Computed values

(110) surface of orthorhombic Hf0.5Zr0.5O2 in space group Pbcn (No. 60), Δμ_w = -1.0 eV relative to an isolated H2O molecule at 0 K, most stable of the terminations sampled by r2SCAN+rVV10 (remark: not checked against measurements) -> θ_H2O 5.1 H2O per nm²